Computed values

1. a 5-layer stack of BN in Ab Bc Cb Bc Ca stacking, sites lettered from the bottom, anions in capitals: rev-vdW-DF2 with spin-orbit coupling (remark: not checked against measurements) VBM at K relative to the vacuum level above -5.762 eV, VBM weight on layer 1 from the bottom 100 %, VBM weight on layer 2 from the bottom 0.00 %, VBM weight on layer 3 from the bottom 0.00 %, VBM weight on layer 4 from the bottom 0.00 %, VBM weight on layer 5 from the bottom 0.00 %
2. van der Waals stack of 3 H-phase MoTe₂ sheets in the order AbA, CaC, AbA, stacking sequence read from the bottom up, capital letters denote anions: HSE06 on r²SCAN+rVV10 geometries (remark: not checked against measurements) VBM at K relative to the vacuum level above -5.201 eV, VBM weight on layer 1 from the bottom 49 %, VBM weight on layer 2 from the bottom 1 %, VBM weight on layer 3 from the bottom 49 %, vacuum-aligned CBM at fractional position 0.60 along Γ→K (top-side vacuum reference) -3.779 eV, fraction of the CBM state localized on layer 1 from the bottom 22 %